{"compound": "Ir(CH2CHCH2)3* → Ir(CH2CHCH2)2(CH2CHCH)* + H* on Ir(111)", "method": "r²SCAN+rVV10//rev-vdW-DF2", "remark": "the same calculation in rev-vdW-DF2 missed its lab check", "transition-state energy relative to the adsorbed reactant [eV]": 0.15, "TS energy vs. gas-phase reactant [eV]": -1.56}
{"compound": "the reaction N2H4* → 2 NH2* on Rh(211) precovered with 1.7 (Cp) per nm²", "system": "1.78 nm² cell", "method": "r²SCAN+rVV10//rev-vdW-DF2", "remark": "the same calculation in rev-vdW-DF2 missed its lab check on clean surfaces' barriers; the search may have missed a lower arrangement of the layer; the slab's lower magnetic state isn't used", "transition-state energy relative to the adsorbed reactant [eV]": 0.42, "reverse activation barrier from the separately adsorbed products [eV]": 2.81}